{"compound": "delta′-NbN", "system": "cobalt-on-niobium substitution (Co_Nb), substitution level 1/24", "method": "DFT (PBEsol)", "substitutional energy [eV]": 3.50}